First-principles data

compound & symmetry & case & theory & result \\
\hline
La6RuSn2 & P-62m & - & GGA-PBEsol & average volume per atom 29.6 Å³ per atom \\
MgBi2Te4 & - & Pb substituting for Bi in a sheet, 1 in 8 & r²SCAN & substitutional energy 0.23 eV \\